Q: What does MN15-L give for BeHgMg2Te4 (R3m)?
A: The CBM effective mass is 0.14 m₀.

Q: What does vdW-DF3-opt2 give for NaAgAl2S4 (I-4)?
A: The CBM effective mass is 0.24 m₀.

Task: estimate the HISS+SOC result for BeAg2GeSe4 (I-4).
Answer: CBM effective mass 0.17 m₀

Q: What does HSE06+D3(BJ) give for LuBiO2I2 (P4mm)?
A: The CBM effective mass is 0.25 m₀.

Task: estimate the HISS result for AlGa3P2AsSb (Pmm2) (remark: doubtful).
Answer: CBM effective mass 0.24 m₀

Task: estimate the r2SCAN+D3(BJ) result for SrSnO2 (Pmmn) (remark: doubtful).
Answer: CBM effective mass 0.67 m₀

Q: What does HSE06 give for Fr2AsIBr4 (I4mm)?
A: The CBM effective mass is 0.90 m₀.

Q: What does HSE06 give for ScInAl2N4 (P2/m)?
A: The CBM effective mass is 0.54 m₀.